Simulation summary

## otherwise H-terminated Si(001)-(2×1), reaction Br* + H* → HBr(g) (recombinative desorption) at facing atoms of two dimer rows (Si-Br and Si-H), A_cell = 2.36 nm²
r²SCAN+rVV10 results
shift in the cell's dipole toward the vacuum after the step and purge of any gaseous product, referenced to the pre-step surface: 0.12 e Å

## α-cristobalite SiO2(101) with a single-silanol surface concentration of 4.9 × 10¹⁴ cm⁻², reaction O-GaMe2* + OH → O-GaMe(CH2)* + H2O (hydrogen abstraction by a radical; following O-H* + GaMe3 → O-GaMe2* + CH4; the grafted Ga is bonded to one O and one OH of the surface), A_cell = 1.63 nm²
r²SCAN+rVV10 results
shift in the cell's dipole toward the vacuum after the step and purge of any gaseous product, referenced to the pre-step surface: -0.02 e Å

## (2×1)-reconstructed Ge(100) surface with each dimer atom capped by a single H, etch step (*Ge)2(*GeH)Ge• + NF3(g) → (*Ge)2(*GeH)GeF + NF2(g) (the dangling bond taking F from NF3), A_cell = 1.28 nm²
r²SCAN+rVV10 results
change in outward dipole moment per cell from the initial surface to the transition state: -0.02 e Å
TS Hirshfeld charge (reacting Ge atom): 0.05 e
TS Hirshfeld charge (reacting N atom): 0.21 e
TS Hirshfeld charge (reacting F atom): -0.14 e
shift in the out-of-plane dipole per cell relative to the pre-step surface (positive toward vacuum, after reaction and loss of any volatile product): -0.20 e Å

## F/NH-terminated β-Si3N4(0001) (6.0 F/nm², 6.0 NH/nm²), etch step (*N)2SiF2 + H(g) → (*N)SiF2• + *NH (H• breaking the Si-N back bond, from the N side; once the site has reacted with 1 HF; the site also has a dative bond to *NH2), A_cell = 1.50 nm²
r²SCAN+rVV10 results
shift in the out-of-plane dipole per cell relative to the pre-step surface (positive toward vacuum, after reaction and loss of any volatile product): 1.23 e Å